Computed values

Tm6ReO12 (R-3); r²SCAN; DOS effective mass md* of the conduction band: 4.8 mₑ; effective conduction band density of states (300 K): 2.6e+20 per cm³; energy of the next same-spin conduction band above the lowest conduction band: 0.00 eV; separation between Ec↑ and Ec↓: 0.33 eV; mh*: 9.5 mₑ; valence-band density-of-states effective mass: 12 mₑ
NbPt9Sn2 (P4/mmm); r²SCAN; bulk elastic modulus: 230 GPa
CaNa₂TeS₄ (Imma); r²SCAN; effective mass of electrons along the crystallographic a axis: 0.17 mₑ; me* along c: 0.66 mₑ; electron effective mass along [010]: 0.68 mₑ
GdNO₅H₂ (P2₁); r²SCAN+rVV10; electron effective mass m*: 12.00 mₑ